DFT results

Crystal	Symmetry	Case	Method	Result	expt.
beryllium hydride (BeH2)	I-42d	(110) surface, film 8.3 angstroms in thickness	PBEsol+D3	calculated Eg^dir 3.920 eV	-
CsK2Br3	Immm	(010) surface, 13.7 Å film	HSE06	calculated Eg^dir 5.368 eV	-
mercury selenide (HgSe)	Pnma	nanosheet, thickness 1 layer	HSE06+D3	calculated Eg^dir 1.814 eV; harmonic average of the effective mass of holes over crystal directions 0.308 m_e	bulk HgSe (F-43m): band gap 0.0 eV (zero-gap material)
tin germanide (SnGe3)	Cmcm	(001) surface, 8.3-Å-thick slab passivated with hydrogen	HSE06	calculated Eg^dir 1.708 eV	-